First-principles data

HISS gives the (10-10) surface of BaPdO3 (P63mc) (4.9 Å film) an ionization energy of 5.33 eV.